Formula & Space group & Theory & ε(0) & experiment \\
\hline
Fe(AsF$_{3}$)$_{2}$(AsF$_{6}$)$_{2}$ & P2$_{1}$/c & r²SCAN+U+rVV10 and HSE06 & 5 & - \\
cubic cesium antimonide & - & r²SCAN and r²SCAN+rVV10 & 16 & - \\
Ba$_{2}$Hf$_{7}$O$_{16}$ & R$\bar{3}$ & r2SCAN & 20 & - \\
SrCaHf$_{2}$O$_{6}$ & Pmc2$_{1}$ & r2SCAN & 29 & - \\
MgAl$_{2}$TeSe$_{3}$ & P1 & r²SCAN and r²SCAN+rVV10 & 8 & - \\
AgAlSiSe$_{4}$ & I$\bar{4}$ & r²SCAN and r²SCAN+rVV10 & 9 & - \\
ferroelectric RbH2PO4 & Fdd2 & r2SCAN & 6 & RbH2PO4 (I-42d): static permittivity = 40 (in the basal plane, 298 K, unclamped) \\
MgInAlSe$_{4}$ & I$\bar{4}$ & r²SCAN and r²SCAN+rVV10 & 8 & - \\
Sr3ZnON2 & P4/mmm & r2SCAN & 17 & - \\
Li$_{2}$NiW$_{2}$O$_{8}$ & P$\bar{1}$ & r²SCAN+U and HSE06 & 13 & - \\
Ba$_{2}$Fe$_{2}$OS$_{2}$F$_{2}$ & I4/mmm & r²SCAN and HSE06 & 15 & - \\
CuAs$_{2}$O$_{4}$ (copper(II) metaarsenite) & P4$_{2}$/mbc & r²SCAN and HSE06 & 7 & - \\
double perovskite Cs$_{2}$NaScF$_{6}$ & - & r2SCAN & 7 & - \\
BaMn$_{2}$Sb$_{2}$ & I4/mmm & r²SCAN+rVV10 and HSE06 & 21 & - \\
In$_{2}$CrF$_{6}$ & P$\bar{1}$ & r²SCAN+U and HSE06 & 10 & - \\
RhTe$_{6}$Br$_{3}$ & R$\bar{3}$c & r²SCAN and r²SCAN+rVV10 & 22 & - \\
MgMnTi2O6 & R3 & r²SCAN+U and HSE06 & 19 & - \\
BaSrBiSbO$_{6}$ & P$\bar{1}$ & r2SCAN & 28 & - \\
C$_{7}$H$_{14}$O$_{2}$Cl$_{2}$ & P1 & r²SCAN and r²SCAN+rVV10 & 3 & - \\
CuAl$_{5}$Se$_{8}$ & C2 & r2SCAN & 8 & - \\
sodium yttrium diphosphate & P2$_1$, no. 4 & r2SCAN & 7 & - \\
Pb$_{8}$Cd(BO$_{3}$)$_{6}$ & R$\bar{3}$ & r2SCAN & 17 & - \\
SnGeS$_{3}$ & P2$_{1}$/c & r²SCAN and r²SCAN+rVV10 & 27 & - \\
HfTi2S6 & P-31m & r²SCAN and r²SCAN+rVV10 & 67 & - \\